Compound	System	Functional	Remark	log10 of the site-normalized net reaction rate in s⁻¹ at 250 °C, with competing channels neglected	log10 of the site-normalized net reaction rate in s⁻¹ at 400 °C, with competing channels neglected	log10 of the site-normalized net reaction rate in s⁻¹ at 550 °C, with competing channels neglected
amorphous SiO2 with 4.1 OH per nm²	reaction [C5H7O2]* + MoO2Cl2 → Cl* + [C5H7O2]MoO2Cl* at a full inhibitor layer of acetylacetone (enol) (bound by Hacac → C5H7O2* + H*; 0.7 per nm²), 1.45 nm² cell, gas at 10 Pa	transition-state theory on rev-vdW-DF2//r2SCAN+rVV10	not checked against measurements; one patch of a glass that a learned potential made; the product can fall back, so it assumes a further step that takes 1 s; the slab has a lower form; with estimated vibrations	-19.5	-18.2	-17.3